First-principles data

Task: estimate the PET-MAD-S 1.6+D3(BJ) (machine-learned potential) result for a nanosheet of WMoS4 (No. 35) (1 monolayer).
Answer: energy of cleavage 0.49 J/m2

Q: What does r²SCAN+D3(BJ) give for a sheet of GaS (C2/m) (1 layer)?
A: The energy of cleavage is 0.27 J/m2.

Task: estimate the r²SCAN+D3(BJ) result for a nanosheet of TiCl2 (No. 160) (N = 3 layers).
Answer: energy of cleavage 0.34 J/m2

Task: estimate the PET-OMat-S+D3(BJ) (machine-learned potential) result for a nanosheet of BiSbS2I2 (No. 31) (N = 2 layers).
Answer: energy of cleavage 0.45 J/m2

Q: What does r²SCAN+rVV10 give for a sheet of Ge4SSe2Te (Pm) (1 layer)?
A: The energy of cleavage is 0.45 J/m2.

Task: estimate the r²SCAN+D3(BJ)-ATM result for a nanosheet of AsSBr (No. 11) (N = 3 layers).
Answer: energy of cleavage 0.20 J/m2

Task: estimate the HSE06+D3 result for a sheet of SrHI (P4/nmm) (2 layers).
Answer: energy of cleavage 0.17 J/m2

Task: estimate the r²SCAN+D3(BJ) result for a nanosheet of SnGeSSe3 (No. 11) (N = 2 layers).
Answer: energy of cleavage 0.32 J/m2

Q: What does MACE-MPA-0+D3(BJ) (machine-learned potential) give for a sheet of NiO2 (R-3m) (4 layers)?
A: The energy of cleavage is 0.36 J/m2.

Task: estimate the r²SCAN+D3(BJ) result for a nanosheet of HfNb2Te6 (No. 12) (N = 2 layers).
Answer: energy of cleavage 0.20 J/m2

Task: estimate the r²SCAN+D3(BJ) result for a nanosheet of TeS2 (No. 5) (1 monolayer).
Answer: energy of cleavage 0.28 J/m2

Q: What does rVV10 give for a sheet of SnHfSe3 (P21/m) (2 layers)?
A: The energy of cleavage is 0.35 J/m2.